DFT results

Formula & Space group & Functional & Remark & Mixing energy relative to BeZnTe$_2$ and BeZnS$_2$ in the R3m structure [meV atom⁻¹] \\
\hline
Be2Zn2Te3S & Cm & LDA & doubtful: it includes the strain energy of another functional's geometry & 78.01 \\